Simulation summary

Q: What does HSE06 ΔSCF on r²SCAN+rVV10 geometries give for a C atom (in a molecule with no bond to the surface; bonded to 3 H and C) of intact adsorbed SiMe3(OEt) on (101) face of alpha-cristobalite SiO2 carrying 4.9 hydroxyls per square nanometre as single silanols (coverage 0.61 per nm²) (remark: not checked against measurements)?
A: The core-level C 1s binding-energy shift (relative to C bonded to 3 H and C in gaseous SiMe3(OEt)) is -0.02 eV.